Calculated properties

[ωB97X-D3(BJ)] gas-phase oxidative addition Rh(MeCp) + PH3 → RhH(MeCp)(PH2): interatomic distance of the former P–H bond in the product = 2.35 angstrom, MBO of the broken P–H bond in the product = 0.11, Rh-P distance in the product (new bond) = 2.14 angstrom, Mayer bond order (MBO) of the newly formed Rh–P bond in the product = 1.31, Rh-H distance in the product (new bond) = 1.57 angstrom, Mayer bond order (MBO) of the newly formed Rh–H bond in the product = 0.82
[ωB97X-D3(BJ)] gaseous PH2(hmds), name: (bis(trimethylsilyl)amino)phosphine: central atom–ligand distance d(P–H) = 1.423 angstrom, P–N interatomic distance = 1.710 angstrom, H–P–H angle = 92 degrees, angle subtended at P by H and N = 101 degrees